First-principles data

| formula | case | theory | remark | specific resistance added to the clean boundary's [fΩ m²] | specific resistance [fΩ m²] | mean electron reflection probability [%] | Landauer conductance per area [×10¹⁵ S/m²] |
|---|---|---|---|---|---|---|---|
| Al at the Σ5(001) twist GB in fcc Cu | substitutional at Cu site, 1.56 solute atoms/nm² | PBEsol + Landauer transport | the same calculation in r2SCAN missed its lab check on pure metals' clean boundaries; may not be converged | 0.008 | 0.168 | 15.7 | 0.9353 |
| P substituting for Sc at the Σ3 (112)[1-10] symmetric tilt grain boundary in L12 Al3Sc | areal solute density 0.61 atoms/nm² | PBEsol + Landauer transport | the same calculation in r2SCAN missed its lab check on pure metals' clean boundaries; may not be converged | 0.040 | 1.77 | 50.0 | 0.2822 |